First-principles data

PBEsol on HSE06 geometries run on monoclinic ZrO₂ (P2₁/c, no. 14), Cu replacing Zr, charge +1, spin 1, about C1 symmetry, nucleus: Zr with 7 O at 2.07 to 2.19 Å, 4.46 Å from the atom with the most spin (remark: hardly checked against measurements for such a metal; a lower, rearranged state exists; the isotropic part lacks core polarization) finished: axial hyperfine parameter b of ⁹¹Zr (defined by A∥ = a + 2b) = -0.12 MHz